Simulation summary

At the DFT (r2SCAN) level, substitutional Pd on the Al site in Ru2Al3 intermetallic (I4/mmm, #139) (lowest-energy inequivalent site) (remark: not checked against measurements) shows a Pd impurity formation energy, referenced to bulk Pd and bulk Al of 1.82 eV.

At the PBEsol on HSE06 geometries level, Al on Ge's site next to P on Ge's site in α-quartz GeO2 (P3121) (charge +1, spin 1/2, about C1 symmetry, nucleus: Ge with 4 O at 1.72 to 1.83 Å, 1.83 Å from the atom with the most spin) (remark: HSE06, which gave the structure, may spread the hole too far) shows a ⁷³Ge quadrupolar coupling constant of -31.0 MHz and a net unpaired spin inside the atomic Voronoi polyhedron of -0.006 electrons.

According to DFT (r2SCAN), an O atom (bonded to 1 In, 1 Ga and 2 Zn; 2.92 Å from the defect) at an O vacancy (charge 0; the missing O was bonded to 3 In and 1 Zn; nearest metals In at 1.8 Å, Zn at 2.1 Å, In at 2.3 Å, In at 2.3 Å and Ga at 3.3 Å) in amorphous In-Ga-Zn oxide (In:Ga:Zn = 2:1:1) (remark: such values missed their lab check; a learned potential made the glass; the sign means little, as η is near 1) has a ¹⁷O quadrupole coupling C_Q (eQV_zz/h) of 2.63 MHz and an EFG tensor asymmetry of 0.99.

According to r2SCAN+rVV10, polar orthorhombic (Pca21) Hf0.5Zr0.5O2 with Tm on 6.25% of the cation sites and compensating vacancies on 1.56% of the O sites (fully relaxed, one Hf15Zr15Tm2O63 SQS, uniform shift-across (SA) switching path through Pbcm, O passing through the cation planes) (remark: 4f levels left out) has a V/N_cation at the transition state of 33.05 Å^3 and a calculated electronic band gap (at the transition state) of 3.76 eV.

According to r2SCAN+rVV10 on rev-vdW-DF2 geometries, an ordered monolayer of the phosphonic acid C10H6F17O3P (R-PO(OH)2 → RPO3H* + H*, R = 1H,1H,2H,2H-perfluorodecyl, H* on a surface anion) on uncoated rutile-phase TiO2(110) (areal density 3.49 nm⁻², 2-molecule supercell) (remark: not checked against measurements; sensitive to the slab's thickness) has a reaction energy per molecule relative to the uncoated surface and gas-phase molecules (negative = favorable) of -3.13 eV.

At the ωB97M-V//ωB97X-D3(BJ) level, gaseous SeCl(NMe2) (name: chloro(dimethylamido)selenium) (remark: not checked against measurements; the ion is at best metastable) shows an adiabatic ionization energy of 8.15 eV.

At the DFT (LDA) level, a 6-layer stack of BN in Ab Bc Ab Ca Bc Ca stacking (sites labeled bottom to top, uppercase for anions and lowercase for cations) (remark: not checked against measurements; the LDA lacks long-range dispersion) shows a per-interface interlayer cohesive energy of 10.28 meV/Å^2.

According to rev-vdW-DF2, an ordered monolayer of the carboxylic acid C13H26O2 (R-COOH → RCOO* + H*, R = dodecyl, H* on a surface anion) on unfunctionalized MgO(100) (areal density 3.79 nm⁻², 1-molecule supercell) (remark: this kind of calculation missed its lab check; such tilts were far too large) has a tail-group tilt (from surface normal) of 48 °.